PBEsol gives PbRuO3 (No. 221) (at 10 GPa) a total magnetic moment per atom of 0.2 μB per atom.
rev-vdW-DF2 gives SiCl3 (No. 12) (remark: without LO-TO splitting) a top zone-centre optical mode of 597 cm^-1.